First-principles data

SiOCH model surface of methylated a-SiO2 (2.8 Si-CH3/nm², 1.4 OH/nm²), reaction C-H* + RuO4 → C-(RuO4·H)* at a full inhibitor layer of 1,3-dimethylimidazol-2-ylidene (bound by IMe + H* → C5H9N2*; 0.7 per nm²), 10 Pa gas pressure, 1.45 nm² cell / transition-state theory on optB88-vdW//r2SCAN+rVV10 (remark: not checked against measurements; an unconfirmed saddle; one patch of a glass that a learned potential made; the slab may have a lower form; with estimated vibrations) / log10 k_fwd (k_fwd in s⁻¹, adsorbed reactant) at 250 °C: 1.0